Simulation summary

| formula | case | theory | Bader net atomic charge of the reacting Mo at the saddle point [e] | Bader net atomic charge of the reacting C at the saddle point [e] | Bader net atomic charge of the reacting S at the saddle point [e] |
|---|---|---|---|---|---|
| Mo(110) with a (2×1) array of threefold-coordinated O adatoms at a coverage of 0.5 ML | reaction C4H9S* → C4H9* + S* at a full inhibitor layer of butanethiol (bound by BuSH → C4H9S* + ½ H2; 5.0 per nm²), simulation cell cross-section 1.82 nm² | r²SCAN+rVV10 | 0.68 | -0.15 | -0.63 |